[PBEsol] Ca8Cu in Fm-3m: lowest optical phonon at the zone centre (negative if imaginary) = 66.88 cm⁻¹
[EAM (force field)] Co2Pt4AuCu intermetallic in P4mm, No. 99: lowest optical phonon at the zone centre (negative if imaginary) = 42.13 cm⁻¹
[PET-OMat-S (machine-learned potential)] Co4Ni3 in I4/mmm: lowest optical phonon at the zone centre (negative if imaginary) = 96.42 cm⁻¹
[SevenNet-0 (machine-learned potential)] AuIn2Bi intermetallic in R3m, No. 160: lowest optical phonon at the zone centre (negative if imaginary) = 37.47 cm⁻¹
[r²SCAN] BaMg2Si2O7 in C2/c, No. 15: lowest optical phonon at the zone centre (negative if imaginary) = 54.30 cm⁻¹
[SevenNet-l3i5 (machine-learned potential)] Na2PbF2I4 in I4/mmm, No. 139: lowest optical phonon at the zone centre (negative if imaginary) = -66.79 cm⁻¹
[SevenNet-l3i5 (machine-learned potential)] LaZrSbO6 in P312, No. 149: lowest optical phonon at the zone centre (negative if imaginary) = 90.01 cm⁻¹
[PBEsol] Sb2Ga2PAs3 in F-43m: lowest optical phonon at the zone centre (negative if imaginary) = -42.07 cm⁻¹